## C17H12ClNO [P-1]
DFT-HSE06 results
computed band gap: 3.32 eV

## SrCaCu3 [Cmcm, no. 63]
DFT-r2SCAN results
states at the Fermi level: 0.44 per eV per atom

## AuTe2Br [Cm]
r2SCAN+rVV10 results
interband onset: 0.54 eV
sunlight absorbed by an opaque piece: 53 %
daylight through a 10 nm film: 29 %
width of hyperbolic range: 0.56 eV
mean interband ε2 from 800 to 2500 nm: 9.9

## ErCrO4 [I41/a]
r2SCAN+U results
distance to the next valence band of its spin: 1.43 eV